Ta2VC3 in Immm, (010) surface, 8.7 Å film; DFT (PBE); density of states within about 0.2 eV of the Fermi level 0.354 states/eV per atom
TiTaSi<sub>4</sub> (010) surface in P2<sub>1</sub>/m, monoclinic, 7.2-Å-thick slab; DFT-LDA; density of states within about 0.2 eV of the Fermi level 0.425 states/eV per atom
NiCu<sub>3</sub> (11-20) surface in R-3m, rhombohedral, 6.2-Å-thick slab; DFT (PBEsol) (remark: doubtful: the cells may be in different spin or electronic states, so their differences needn't come from the stated change); density of states within about 0.2 eV of the Fermi level 0.645 states/eV per atom
NiAl<sub>7</sub> (11-20) surface in P-6m2, hexagonal, 5.7-Å-thick slab; DFT (PBEsol) (remark: doubtful); density of states within about 0.2 eV of the Fermi level 0.454 states/eV per atom
Li<sub>3</sub>Ga<sub>2</sub> (0001) surface in R-3m, rhombohedral, 18.4-Å-thick slab; DFT (PBEsol); density of states within about 0.2 eV of the Fermi level 0.356 states/eV per atom
ScTaGe<sub>4</sub> (110) surface in F222, orthorhombic, 6.7-Å-thick slab; DFT-LDA; density of states within about 0.2 eV of the Fermi level 0.471 states/eV per atom
YGa<sub>2</sub> in P6/mmm, hexagonal; DFT (PBE); density of states within about 0.2 eV of the Fermi level 0.429 states/eV per atom; mean Fermi velocity 6.285 10⁵ m/s
Mg<sub>3</sub>Sc, (111) surface slab, thickness ≈ 8 Å, Pt substituted for the outermost Mg; DFT (PBEsol); density of states within about 0.2 eV of the Fermi level 0.818 states/eV per atom